DFT results

r²SCAN+rVV10 gives the reaction O-HfCl3* + OH → O-HfCl2(OH)* + Cl (ligand's substitution by a radical; following O-H* + HfCl4 → O-HfCl3* + HCl; the grafted Hf is bonded to one O and one OH of the surface) on α-cristobalite SiO₂(101) with 4.9 single Si-OH groups per nm² (A = 1.63 nm² per surface cell) (remark: the saddle may be that of another motion) a R(Hf-O) in the transition-state geometry, new bond of 1.96 Å, a R(Hf-Cl) in the transition-state geometry, bond broken of 4.43 Å and a lower bound on the size of the imaginary frequency along the reaction coordinate at the TS of 26 1/cm.
r²SCAN+rVV10 gives the reaction HfCl4 → HfCl3* + Cl* on OH-terminated amorphous TiO₂ (4.1 OH nm⁻²) (A = 1.46 nm² per cell) (remark: one patch of a glass that a learned potential made) a Hf–O separation at the saddle point for the bond that forms of 2.08 Å, a Cl–Ti separation at the saddle point for the bond that forms of 2.31 Å, a Hf–Cl separation at the saddle point for the bond that breaks of 3.27 Å and a lower bound for the imaginary normal-mode frequency of the first-order saddle point of 50 1/cm.
r²SCAN+rVV10 predicts that the reaction Hf(MeCp)2Me2 → Hf(MeCp)2Me* + Me* (Hf(MeCp)2Me2 = dimethylbis(methylcyclopentadienyl)hafnium) on OH-terminated amorphous HfO₂ (6.7 OH nm⁻²) (A = 1.19 nm² per cell) (remark: one patch of a glass that a learned potential made; other bonds change too) has a Hf–O separation at the saddle point for the bond that forms of 2.35 Å, a C–Hf separation at the saddle point for the bond that forms of 2.49 Å, a Hf–C separation at the saddle point for the bond that breaks of 2.71 Å and a lower bound for the imaginary normal-mode frequency of the first-order saddle point of 138 1/cm.
r²SCAN+rVV10 predicts that the reaction HfCp2Cl2 → Hf(C5H5)2Cl* + Cl* (HfCp2Cl2 = dichlorobis(cyclopentadienyl)hafnium) on OH-covered Cu₂O(100) (5.6 bridging OH per nm²), a model for native Cu oxide (A = 1.43 nm² per cell) has a Hf–O separation at the saddle point for the bond that forms of 2.15 Å, a Cl–Cu separation at the saddle point for the bond that forms of 2.59 Å, a Hf–Cl separation at the saddle point for the bond that breaks of 3.38 Å and a lower bound for the imaginary normal-mode frequency of the first-order saddle point of 19 1/cm.
r²SCAN+rVV10 gives the reaction Hf(NEtMe)4 → Hf(NEtMe)3* + NEtMe* (Hf(NEtMe)4 = tetrakis(ethylmethylamido)hafnium) on clean, unfunctionalized surface of amorphous Al₂O₃ (A = 1.11 nm² per cell) (remark: an unconfirmed saddle; crowded by its periodic images; one patch of a glass that a learned potential made) a Hf–O separation at the saddle point for the bond that forms of 2.19 Å, a N–Al separation at the saddle point for the bond that forms of 1.87 Å, a Hf–N separation at the saddle point for the bond that breaks of 4.04 Å and a lower bound for the imaginary normal-mode frequency of the first-order saddle point of 87 1/cm.
r²SCAN+rVV10 predicts that the reaction Hf(NO3)4 → Hf(NO3)3* + NO3* (with one of the surface's OH pulled off it and onto the Hf) on OH-terminated amorphous Ta₂O₅ (4.7 OH nm⁻²) (A = 1.27 nm² per cell) (remark: one patch of a glass that a learned potential made; the slab has a lower form) has a Hf–O separation at the saddle point for the bond that forms of 1.86 Å, an O–Ta separation at the saddle point for the bond that forms of 2.24 Å, a Hf-O interatomic distance at the TS geometry (shorter of two bonds broken in the reaction) of 3.07 Å, a longer of the two scissile Hf–O bond lengths in the TS geometry of 4.24 Å and a lower bound for the imaginary normal-mode frequency of the first-order saddle point of 29 1/cm.
r²SCAN+rVV10 predicts that the reaction Hf(NMe2)4 → Hf(NMe2)3* + NMe2* (dissociative adsorption) on bare hexagonal La2O3(0001) (1.20 nm² cell) (remark: the saddle may be that of another motion) has a R(Hf-O) in the transition-state geometry, new bond of 1.96 Å, a R(N-La) in the transition-state geometry, new bond of 2.46 Å, a R(Hf-N) in the transition-state geometry, bond broken of 3.59 Å and a lower bound on the size of the imaginary frequency along the reaction coordinate at the TS of 50 1/cm.
r²SCAN+rVV10 predicts that the reaction HfCpCl3 → Hf(C5H5)Cl2* + Cl* (HfCpCl3 = trichloro(cyclopentadienyl)hafnium) on hydroxylated monoclinic ZrO₂(-111) with 4.5 bridging OH nm⁻² (A = 1.33 nm² per cell) has a Hf–O separation at the saddle point for the bond that forms of 2.08 Å, a Cl–Zr separation at the saddle point for the bond that forms of 2.70 Å, a Hf–Cl separation at the saddle point for the bond that breaks of 3.62 Å and a lower bound for the imaginary normal-mode frequency of the first-order saddle point of 58 1/cm.
r²SCAN+rVV10 predicts that the reaction Hf(NMe2)4 → Hf(NMe2)3* + NMe2* (Hf(NMe2)4 = tetrakis(dimethylamido)hafnium) on OH-terminated amorphous InGaZnO₄ (6.9 OH nm⁻²) (A = 1.16 nm² per cell) (remark: crowded by its periodic images; one patch of a glass that a learned potential made; the saddle may be that of another motion; the slab has a lower form) has a Hf–O separation at the saddle point for the bond that forms of 2.11 Å, a N–Ga separation at the saddle point for the bond that forms of 1.87 Å, a Hf–N separation at the saddle point for the bond that breaks of 3.91 Å and a lower bound for the imaginary normal-mode frequency of the first-order saddle point of 123 1/cm.